Within r²SCAN, a (11-20)-oriented surface of InBNSb in P3m1 (3.6 Å film) (remark: doubtful: it includes the strain energy of another functional's geometry) is found to have a specific surface energy of 0.28 J/m².

A (100)-oriented surface of VTaO4 in Cmmm (13.2 Å film) was studied in SevenNet-l3i5 (machine-learned potential), where its specific surface energy equals 1.18 J/m².

The (001) surface of scheelite-type LuVO4 in I41/a (11.0 Å film) was studied in PBE (remark: doubtful: it includes the strain energy of another functional's geometry), where its specific surface energy equals 0.58 J/m².

The (10-10) surface of wurtzite ZnSe in P63mc (14.0 Å film) was studied in PET-OMat-S (machine-learned potential), where its specific surface energy equals 0.27 J/m². In experiments on ZnSe (F-43m), the surface energy is 0.6 J/m² ((110) face, fracture energy, fracture experiments).

A (11-20)-oriented surface of In4NP2As in R3m (4.0 Å film) was studied in RPBE (remark: doubtful: it includes the strain energy of another functional's geometry), where its specific surface energy equals 0.26 J/m².

Within PBE, a (110)-oriented surface of CsCl-type iron monoaluminide (8.1 Å film) is found to have a specific surface energy of 1.89 J/m².

A (110)-oriented surface of Fe2CoNi in Pmmm (8.2 Å film) was studied in PET-OMat-S (machine-learned potential), where its specific surface energy equals 2.11 J/m².

Within SevenNet-l3i5 (machine-learned potential), a (001)-oriented surface of InScAl2O6 in P21/c (5.1 Å film) is found to have a specific surface energy of 0.93 J/m².

Within PBE, the (100) surface of orthorhombic ZnGeN2 in Pna21 (10.9 Å film) (remark: doubtful: it includes the strain energy of another functional's geometry) is found to have a specific surface energy of 1.77 J/m².

Within r²SCAN, a (001)-oriented surface of monoclinic hafnium oxide (5.3 Å film) is found to have a specific surface energy of 1.46 J/m².

The (0001) surface of α-quartz SiO2 in P3121 (5.5 Å film) was studied in PBEsol, where its specific surface energy equals 2.34 J/m². Measurements on SiO2 (quartz, P3121) find a mean surface energy of 0.78 J/m² (powder).

A (11-20)-oriented surface of 2H-copper aluminum oxide (5.7 Å film) was studied in MACE-MPA-0 (machine-learned potential), where its specific surface energy equals 1.17 J/m².

A (001)-oriented surface of MnP (manganese phosphide) in Pnma (11.6 Å film) was studied in PBEsol, where its specific surface energy equals 2.46 J/m².

The (100) surface of Ni4GeSi in Pmn21 (5.6 Å film) was studied in PET-MAD-S 1.6 (machine-learned potential), where its specific surface energy equals 1.95 J/m².

Within r²SCAN, a (100)-oriented surface of OsSb2 (osmium diantimonide) in Pnnm (6.0 Å film) is found to have a specific surface energy of 1.98 J/m².

The (110) surface of CdO in F-43m (10.7 Å film) was studied in r2SCAN+D3(BJ) (remark: doubtful: it includes the strain energy of another functional's geometry), where its specific surface energy equals 1.06 J/m². Measurements on CdO (Fm-3m) find a mean surface energy of 0.5 J/m² (rough surface enthalpy from heat of dissolution of powder, heat of solution calorimetry).

Within PBEsol+D3, a (110)-oriented surface of cubic zinc sulfide (7.6 Å film) (remark: doubtful: it includes the strain energy of another functional's geometry) is found to have a specific surface energy of 0.75 J/m².

Within PBE, a (101)-oriented surface of white tin (tin) (5.7 Å film) is found to have a specific surface energy of 0.31 J/m². Measurements on Sn (I41/amd) find a mean surface energy of 0.685 J/m² (solid-vapour, at the melting point).

A (11-20)-oriented surface of Sr2PtAgAs2 in P-6m2 (8.7 Å film) was studied in PBEsol, where its specific surface energy equals 0.95 J/m².

The (110) surface of chalcopyrite ZnSnP2 in I-42d (5.9 Å film) was studied in PBE (remark: doubtful: it includes the strain energy of another functional's geometry), where its specific surface energy equals 0.78 J/m².

A (100)-oriented surface of MnFe5 in P2/m (9.6 Å film) was studied in r²SCAN (remark: doubtful: it includes the strain energy of another functional's geometry), where its specific surface energy equals 3.03 J/m².

Within PBE+D3, a (110)-oriented surface of Rb2Se3 in Cmc21 (18.7 Å film) (remark: doubtful: it includes the strain energy of another functional's geometry) is found to have a specific surface energy of 0.36 J/m².

A (11-20)-oriented surface of HfWC in P3m1 (7.7 Å film) was studied in PET-OMat-S (machine-learned potential), where its specific surface energy equals 2.75 J/m².

Within SevenNet-l3i5 (machine-learned potential), a (0001)-oriented surface of LiFe6Ge4 in R-3m (19.1 Å film) is found to have a specific surface energy of 1.31 J/m².

A (11-20)-oriented surface of ZrTi2NbN4 in R3m (4.6 Å film) was studied in PBE (remark: doubtful: it includes the strain energy of another functional's geometry), where its specific surface energy equals 2.52 J/m².

A (100)-oriented surface of Pd2GeSi in Pmn21 (5.2 Å film) was studied in PBEsol, where its specific surface energy equals 1.38 J/m².

A (100)-oriented surface of Cd5S3Te2 in I-4m2 (8.8 Å film) was studied in PBE, where its specific surface energy equals 0.25 J/m².

Within PET-OMat-S (machine-learned potential), the (110) surface of B2 NiMn in Pm-3m (12.2 Å film) is found to have a specific surface energy of 1.79 J/m².

A (001)-oriented surface of Al4SiO8 in C2/m (7.4 Å film) was studied in PBEsol, where its specific surface energy equals 1.70 J/m².

Within r2SCAN+SOC, a (100)-oriented surface of α-ThSi2-type lanthanum disilicide (6.4 Å film) (remark: doubtful: it includes the strain energy of another functional's geometry) is found to have a specific surface energy of 1.07 J/m².

Within LDA, the (110) surface of SnSi2 in I41/amd (8.7 Å film) is found to have a specific surface energy of 1.16 J/m².

A (010)-oriented surface of o-zirconium ruthenium phosphide (7.7 Å film) was studied in PET-OMat-S (machine-learned potential), where its specific surface energy equals 2.16 J/m².